At the GGA-PBEsol level, the neutral gold vacancy (site 3 of 5) in PtAu15 (P-6m2) (supercell of 32 atoms, under gold-rich conditions) shows an E_f of 0.8 eV. At the rVV10 level, Mn2GeBr6 (C2/m) shows a bulk modulus B of 23 GPa. According to PET-OMat-S (machine-learned potential), Mg5In4Al (P4/mmm) has a lowest optical-branch frequency at the BZ center (negative for an imaginary mode) of 21.70 1/cm. At the HISS+SOC level, the (100) surface of Y2Sb (P4/nmm) (8.8 Å film) shows a calculated VBM–CBM gap of 0.0 eV. According to rMS-RPBEl, Hg13Bi2Se9Te6 (P1) (near pair) (remark: doubtful: it includes the strain energy of another functional's geometry) has a pairwise interaction energy ΔE_int (positive = repulsive) of -0.411 eV. According to HSE, a (001)-oriented surface of YNi4As2 (P4_2/mnm) (t_film = 5.6 Å) has a density of states within about 0.2 eV of the Fermi energy of 0.485 states/eV per atom. At the HSE level, a neutral tantalum-on-gallium antisite defect in GaTaO4 (Pnc2) (24-atom host supercell, chemical potentials taken from the elemental phases) shows an E_f of -0.4 eV. According to optPBE-vdW, a (110)-oriented surface of Ti2MoFe (P4/mmm) (t_film = 8.5 Å) has a density of states within about 0.2 eV of the Fermi energy of 1.299 states/eV per atom.